crystal	symmetry	method	result
FeAl₁₂	Im3̄, no. 204	r2SCAN meta-GGA	Fe 3d orbital occupancy per atom 7.1; EF-referenced center of mass of the occupied Fe 3d partial DOS -2.33 eV; Al 3p orbital occupancy per atom 2.1; EF-referenced center of mass of the occupied Al 3p partial DOS -4.38 eV
Ba₂LaV₃O₁₁	P2₁/c, no. 14	r2SCAN meta-GGA	Ba 5p orbital occupancy per atom 6.0; occupied Ba 5p band center relative to the valence band maximum -9.90 eV; La 5d orbital occupancy per atom 1.1; occupied La 5d band center relative to the valence band maximum -2.39 eV; La 4f orbital occupancy per atom 0.2; occupied La 4f band center relative to the valence band maximum -1.42 eV
ordered Cs₀.₇₅Rb₀.₂₅O₂	I4̄2m, no. 121	r2SCAN+rVV10	Cs 5p orbital occupancy per atom 5.9; occupied Cs 5p band center relative to the valence band maximum -8.10 eV; Rb 4p orbital occupancy per atom 6.0; occupied Rb 4p band center relative to the valence band maximum -11.11 eV; O 2p orbital occupancy per atom 4.3; occupied O 2p band center relative to the valence band maximum -4.31 eV
Y₅Au₂Sn	I4/mcm, no. 140	r2SCAN meta-GGA	Sn 5p orbital occupancy per atom 3.3; EF-referenced center of mass of the occupied Sn 5p partial DOS -2.05 eV